DFT results

DFT (r2SCAN) run on B in fcc Cu (at the Σ5 (001) twist GB), interstitial solute, areal density 3.13 nm⁻² (remark: the solute changed the boundary's structure) finished: shortest B–Cu interatomic distance = 2.12 Å, net Bader charge of the B solute atom = -0.39 e, expansion normal to the boundary relative to the clean boundary = 0.07 Å